[HSE] monoclinic Cu₂S₄Tl₂Zr [C2/m, #12]: calculated widest gap near the Fermi level = 1.055 eV, calculated gap between filled and empty levels = 1.055 eV
[DFT-LDA] cubic CaF₆Mn [Fm3̄m, #225]: calculated widest gap near the Fermi level = 2.074 eV, calculated gap between filled and empty levels = 2.074 eV
[HSE] kieserite-type H₂MnO₅Se (remark: not the ground state): calculated widest gap near the Fermi level = 3.428 eV, calculated gap between filled and empty levels = 3.428 eV, largest spin moment on one atom = 4.608 μB
[r²SCAN] Cd5HgSe6 [P31m]: calculated widest gap near the Fermi level = 0.831 eV, calculated gap between filled and empty levels = 0.831 eV
[HSE] cubic AsF₆NaRb₂ [Fm3̄m, #225], Na_Rb[0] defect, 40-atom simulation cell: calculated widest gap near the Fermi level = 6.128 eV, calculated gap between filled and empty levels = 6.128 eV
[DFT-LDA] trigonal GeIO₆Rb [P312, #149], V_O[0] defect, 27-atom simulation cell: calculated widest gap near the Fermi level = 2.057 eV, calculated gap between filled and empty levels = 2.057 eV
[HSE] tetragonal Bi₂MoO₆ [P4₂/mnm, #136], Sb_Bi defect, site fraction 1/8: calculated widest gap near the Fermi level = 1.814 eV, calculated gap between filled and empty levels = 1.814 eV [lab value: undoped Bi2MoO6 (Pca21): band gap 2.8 eV]
[GGA-PBEsol] Pt4S3Se5, sheet: calculated widest gap near the Fermi level = 1.443 eV, calculated gap between filled and empty levels = 1.443 eV
[B1WC] monoclinic MgSSe₇Zn₇ [Cm, #8], Cu_Zn defect (site 5 of 5), 7.14% Cu doping: calculated widest gap near the Fermi level = 1.689 eV, calculated gap between filled and empty levels = 0.000 eV, net spin moment of the cell = 0.995 μB, largest spin moment on one atom = 0.223 μB
[revPBE0] orthorhombic AlIn₃P₂Sb₂ [Fmm2, #42], V_Sb[0] defect, 32-atom simulation cell: calculated widest gap near the Fermi level = 0.918 eV, calculated gap between filled and empty levels = 0.918 eV, net spin moment of the cell = 1 μB, largest spin moment on one atom = 0.181 μB
[HISS] tetragonal CdGe₂MgP₄ [I4̄, #82], Zn_Cd defect, site fraction 1/5: calculated widest gap near the Fermi level = 2.387 eV, calculated gap between filled and empty levels = 2.387 eV
[HISS] triclinic sodium calcium pyrophosphate (Na₂CaP₂O₇) [P1̄, #2], V_Na[0] defect (6-fold site), 48-atom simulation cell: calculated widest gap near the Fermi level = 7.290 eV, calculated gap between filled and empty levels = 0.129 eV, net spin moment of the cell = 1 μB, largest spin moment on one atom = 0.318 μB
[HISS] CuBiHfS4 [Imma], Ti substituting for Hf, 1 in 4: calculated widest gap near the Fermi level = 1.204 eV, calculated gap between filled and empty levels = 1.204 eV
[r²SCAN] rhombohedral Cd₄SeTe₆Zn₃ [R3m, #160], Sb_Te defect (site 3 of 6), site fraction 1/18 (remark: doubtful: the moment doesn't fit the electron count, so bands are partly filled on this k-mesh): calculated widest gap near the Fermi level = 0.571 eV, calculated gap between filled and empty levels = 0.000 eV
[GGA-PBEsol] monoclinic indium tantalate (InTaO₄) [C2/m, #12], W_Ta defect, site fraction 1/6: calculated widest gap near the Fermi level = 3.105 eV, calculated gap between filled and empty levels = 0.110 eV
[HISS] orthorhombic ordered K₀.₆Na₀.₄I [Immm, #71]: calculated widest gap near the Fermi level = 5.096 eV, calculated gap between filled and empty levels = 5.096 eV
[HSE] CdHg3ZnS5 [Cm], neutral S vacancy (site 2 of 5), 30-atom cell: calculated widest gap near the Fermi level = 1.332 eV, calculated gap between filled and empty levels = 1.332 eV
[HSE] wurtzite-stannite copper zinc silicon sulfide, Ni_Cu defect, site fraction 1/8: calculated widest gap near the Fermi level = 2.480 eV, calculated gap between filled and empty levels = 2.480 eV, net spin moment of the cell = 1 μB, largest spin moment on one atom = 0.941 μB [lab value: undoped Cu2ZnSiS4 (wurtz-stannite, Pmn21): band gap 3.1 eV (indirect, E parallel to c, extrapolated to 0 K)]
[HSE] orthorhombic AlAs₆In₇P₂ [Pmm2, #25], N_P defect (next to 4 In), site fraction 1/4: calculated widest gap near the Fermi level = 0.365 eV, calculated gap between filled and empty levels = 0.365 eV
[HSE] tetragonal AsBr₂Ca₃Cl [P4/mmm, #123]: calculated widest gap near the Fermi level = 2.565 eV, calculated gap between filled and empty levels = 2.565 eV
[DFT-LDA] triclinic Cd₃Se₃Te₂Zn₂ [P1, #1]: calculated widest gap near the Fermi level = 0.271 eV, calculated gap between filled and empty levels = 0.271 eV
[HSE] tetragonal AgI₂Rb [I4̄m2, #119], Agᵢ[0] defect, 36-atom simulation cell: calculated widest gap near the Fermi level = 2.398 eV, largest spin moment on one atom = 0.163 μB
[r2SCAN+D3(BJ)] monoclinic Br₆Cd₂Sn [C2/m, #12], Hg_Cd defect, site fraction 1/8: calculated widest gap near the Fermi level = 1.894 eV, calculated gap between filled and empty levels = 1.894 eV
[r2SCANh] RbMnCl2Br [I4/mcm]: calculated widest gap near the Fermi level = 4.884 eV, calculated gap between filled and empty levels = 4.884 eV, largest spin moment on one atom = 4.520 μB